HSE run on K2TaNbO6 [Imm2] finished: me* = 0.47 m₀
HSE06+D3(BJ) run on monoclinic C₄H₉N₇ [P2₁/m, No. 11], at 4 GPa (remark: doubtful) finished: me* = 2.73 m₀